Computed values

crystal, space group, system, theory, remark, ionization potential (IP) [eV], experiment
monoclinic GaIn3Te4, Pm, "two-dimensional structure, number of layers: 2", HSE06@PBE, doubtful, 5.3, -
trigonal PbSn2S3, P-3m1, "(10-10) facet, film thickness 14.5 Å", GGA-PBE, -, 4.8, -
I-WCu2S4, I-42m, "two-dimensional structure, number of layers: 3", PBE+D3(BJ), -, 5.7, -
ZnMgO2, -, "slab cut parallel to the (110) plane, film thickness ~8 Å, {100}-oriented with respect to the parent cubic axes", HSE06@PBE, -, 5.9, -
trigonal InCuO2, P3m1, "(11-20) facet, film thickness 3.4 Å", r2SCAN+SOC, -, 5.1, -
rhombohedral AlInPAs, R3m, "(11-20) facet, film thickness 8.1 Å", GGA-PBEsol, -, 5.3, -
hexagonal Ga2InP3, P63mc, "(10-10) facet, film thickness 10.2 Å", AM05, -, 4.9, -
2H-CuGaO2, P63/mmc, "(11-20) surface, 5.9 Å film", PBE+D3(BJ), -, 4.8, -
Ge2N2O, Cmc21, "(010) surface, 11.7 Å film", LDA, -, 6.9, -
Bi2SbAsS3Te3, -, two-dimensional structure, GGA-PBE, doubtful, 6.0, -
trigonal HgCdTe2, P3m1, "(11-20) facet, film thickness 11.5 Å", GGA-PBE, -, 5.2, -
zinc-blende GaN, F-43m, "(110) surface, 4.8 Å film", LDA, -, 5.9, GaN (P63mc): ionisation energy = 7.5 eV (p-type; sum of electron affinity and band gap)
rhombohedral Al2SeS, R3m, "two-dimensional structure, number of layers: 2", HSE06@PBE, doubtful, 6.2, -
wurtzite BeO, P63mc, "(11-20) surface, 10.8 Å film", PW91, -, 7.4, -
In2O3, C2/m, "(110) surface, 12.7 Å film", rev-vdW-DF2, -, 6.3, In2O3 (Ia-3): ionisation energy = 8.15 eV
GeSi5, Imm2, "(010) surface, 5.8 Å film, hydrogen-capped", PBE0@PBE, -, 5.4, -
orthorhombic Al2In3As2Sb3, Imm2, "(100) facet, film thickness 4.4 Å", r²SCAN, -, 5.1, -
YSc4N5, I4/m, "(110) surface, 20.4 Å film", GGA-PBE, -, 3.9, -
rhombohedral AlBAsSb, R3m, "(11-20) facet, film thickness 3.9 Å", WC, -, 5.1, -
beta-Si3N4, -, "(0001) facet, film thickness 5.9 Å", PBE+D3(BJ), -, 6.1, -
MgSr2H6, -, "slab cut parallel to the (10-10) plane, thickness ≈ 9 Å, indices referred to the ordered cell, Cl substituted for the outermost H", GGA-PBEsol, -, 4.0, -
CuH, P63mc, "(10-10) surface, 12.2 Å film", GGA-PBEsol, -, 4.4, -
orthorhombic Ga5NP3As, Imm2, "(100) facet, film thickness 3.8 Å", r²SCAN, -, 5.2, -
rhombohedral Cd4CsP3, R-3m, "(11-20) facet, film thickness 8.7 Å", r2SCAN+D3(BJ)-ATM, -, 4.2, -